Calculated properties

Within HSE06+D3, C6H6O4 (space group P21) is found to have a calculated Eg (direct) of 4.846 eV.